Computed values

HfZrO$_4$ in Pc, Al$_\text{Zr}$–Ta$_\text{Hf}$ pair, polar orthorhombic phase, Hf and Zr in alternate (001) planes, charge +1, spin 1/2, about C1 symmetry, nucleus: Al with 6 O at 1.92 to 1.98 Å, part of the defect, 1.96 Å from the atom with the most spin by PBEsol on HSE06 geometries (remark: a lower, rearranged state exists; the isotropic part lacks core polarization) => ²⁷Al isotropic hyperfine coupling constant -22.3 MHz, ²⁷Al dipolar hyperfine coupling b (A$_∥$ = a$_{iso}$ + 2b) 0.71 MHz
unsupported ML h-BN, one impact of a neutral 15 eV Ar atom, incident along the normal, on a line that passes 0.71 Å from B at the top and 0.73 Å from N at the top, slab at 0 K, at the moment of the greatest force on the projectile by PBEsol on r²SCAN geometries (remark: not checked against measurements; one trajectory, not a mean) => E$_{pot}$ relative to the resting slab plus the isolated projectile 6.77 eV
interstitial O near the interface of amorphous HfO2 on monolayer MoS2, 0.1 Å into the monolayer MoS2 from interface 2, bonded to 3 Hf at charge +2, bonded to 3 Hf at charge -2 by HISS (remark: one site in one model; one charge is only metastable; includes a wider rearrangement of the stack; the defect moves or rebonds away from this site; its depth differs with its charge; the same calculation in HSE06 missed its lab check) => ε(0/-1) − E$_{VBM}$ (monolayer MoS$_2$) 2.92 eV
quartz (SiO$_2$) in P3$_2$21, C$_\text{O}$–Li$_\text{i}$ pair, spin state with total moment 0 μB for defect charge +3 and 1 μB for defect charge +2 by DD-r²SCAN (remark: the same atoms are lower as another defect; one charge is never the lowest (negative U); the pair isn't bound at some charges; an unsure charge correction; such values missed their lab check) => structural relaxation energy of the q = +3 state from the atomic positions of the q = +2 state 1.57 eV, dimensionless Huang–Rhys coupling constant S for the defect relaxing in charge state +3 from its charge +2 geometry 22, effective mode energy in charge state +3, one-dimensional +3/+2 configuration coordinate 63 meV, structural relaxation energy of the q = +2 state from the atomic positions of the q = +3 state 1.61 eV, dimensionless Huang–Rhys coupling constant S for the defect relaxing in charge state +2 from its charge +3 geometry 22, effective mode energy in charge state +2, one-dimensional +3/+2 configuration coordinate 67 meV
AlN, Hf$_\text{Al}$–Ti$_\text{Al}$ pair, charge 0, spin 1, about C1 symmetry, nucleus: N with 2 Al at 1.82 to 1.85 Å, 1 Hf at 2.02 Å and 1 Ti at 2.02 Å, 2.02 Å from the atom with the most spin by DD-PBE0 on HSE06 geometries => ¹⁴N isotropic hyperfine coupling constant -2.15 MHz, ¹⁴N dipolar HFCC A$_{dip}$ (A∥ = A$_{iso}$ + 2A_dip) -0.95 MHz, site spin magnetisation (Voronoi-cell integration) 0.072 electrons
cubic NbC in Fm$\bar{3}$m, Mn$_\text{Nb}$ by RPBE on r²SCAN geometries => μ(Mn) 2.86 μ_B
elementary step AlHCl2* → AlCl2* + H* on D0₂₃-type ZrAl3(110) with Al termination by rev-vdW-DF2 => r(Al···H) of the scissile bond in the transition structure 3.12 Å, imaginary frequency of the transition state (magnitude, rigid slab) 292 cm-1, transition-state net Bader charge of the adsorbate -1.39 e, zero-point vibrational energy correction to the forward reaction barrier -0.06 eV
amorphous In-Ga-Zn oxide (In:Ga:Zn = 3:2:1), O atom (bonded to 4 In; 3.95 Å from the defect) at interstitial H (charge -1; as H on metal; nearest metals In at 1.9 Å, In at 1.9 Å, Zn at 2.3 Å, In at 2.7 Å and Ga at 3.3 Å) by r2SCAN (remark: not checked against measurements; a learned potential made the glass; usually not the lowest form at this charge; without the cell's charged background, about 0.2 eV higher per unit of positive charge; with the core hole its sign may differ) => initial-state O 1s core-level shift (CLS) from the mean O binding energy in the defect-free film 0.09 eV, defect-induced initial-state shift in the O 1s binding energy of the same atom 0.01 eV